First-principles data

| crystal | symmetry | system | method | remark | result |
|---|---|---|---|---|---|
| In2AlGaB2P6 | P1 | - | HSE06 | - | mean distance from Al to its 4 nearest neighbours 2.350 Å |
| InAl4P4As | R3m | -1% uniaxial deformation along [1-100] | GFN1-xTB (tight binding) | - | volume 22.3 Å³ per atom |
| HfSnS2Te2 | P3m1 | - | HSE06+D3(BJ) | - | lowest optical phonon at the zone centre (negative if imaginary) 22.62 cm⁻¹ |
| AsSeI | P21/m | - | MACE-MPA-0+D3(BJ) (machine-learned potential) | without LO-TO splitting | highest zone-center phonon frequency 252 cm⁻¹ |
| ordered Cd0.6Hg0.4Se | R3m | (10-10) biaxial strain, ε = +0.5% | CAM-B3LYP+SOC | - | theoretical smallest direct gap 2.731 eV |
| indium tin antimonide (InSnSb) | P63mc | - | PET-OMAD-S (machine-learned potential) | - | lowest optical phonon at the zone centre (negative if imaginary) 48.99 cm⁻¹ |
| intermetallic Ba2MgIn3 | Cm | - | r2SCAN+SOC | - | volume 33.0 Å³ per atom |
| Zr3SiC | Pm-3m | - | PBEsol | - | density 5.982 g/cm³; mean distance to the nearest neighbour 2.400 Å; lattice constant a 4.433 Å; mean distance from the Zr site to its 2 nearest neighbours 2.216 Å |
| lithium titanium nitride (Li2TiN2) | P-3m1 | - | r2SCAN+D3(BJ)-ATM | - | volume 8.6 Å³ per atom |
| In3PAs2 | Cmc21 | - | PET-OMat-S (machine-learned potential) | - | elastic Debye temperature 250.0 K |
| NaLiLaScTe4 | P2/m | - | PET-OMat-S (machine-learned potential) | - | bulk modulus 29 GPa |
| Na4AuI2Cl | P2/m | - | r2SCAN+D3(BJ)-ATM+SOC | - | volume 28.2 Å³ per atom |